Calculated properties

Crystal & Space group & Method & Lowest optical phonon at the zone centre (negative if imaginary) [cm⁻¹] \\
\hline
Pd₃Co₅ & R3m, No. 160 & MEAM (force field) & 49.02 \\